We ran PBEsol on a Rh8Nb(100) slab [I4/mmm, No. 139] (film thickness 8.1 Å) and found that its WF is 4.56 eV.
We ran DD-PBE0 on a neutral Pt-on-S antisite defect in Pt3Cs2S4 [Fmmm, No. 69] (calculated in a cell of 36 atoms) and found that its computed widest DOS gap near the Fermi level E_F is 2.555 eV and its computed electronic gap between occupied and empty levels is 2.555 eV.
When a Ba atom occupying a La lattice site in La2Sr2O5 [Cmce, No. 64] (1/8 substitution) is calculated with r²SCAN+D3(BJ)-ATM, the net spin magnetisation per cell is 0.903 Bohr magnetons and the largest local magnetic moment (spin contribution) is 0.136 Bohr magnetons.
We ran SevenNet-0 (machine-learned potential) on SrHOBr [P63mc, No. 186] and found that its lowest ω_opt(Γ) (< 0 if imaginary) is 33.87 cm-1.
When Co8Ga7Ni [I4/mmm] (close pair) is calculated with r2SCAN, the shortest Ni···Ni pair distance d_min is 2.877 Å.
We ran PBEsol on an InCuAuTi(110) slab [F-43m, No. 216] (film thickness 6.8 Å) and found that its WF is 4.65 eV.
We ran BEEF-vdW on a N atom occupying an O lattice site in Ru2SrO6 [P-31m, No. 162] (1/18 substitution) and found that its ΔE_sub is 2.92 eV.
When an isolated sheet of Mo2SSeTe2 [Cm, No. 8] (thickness of 3 layers) is calculated with rVV10 (remark: doubtful), the E_vac − E_VBM is 5.14 eV.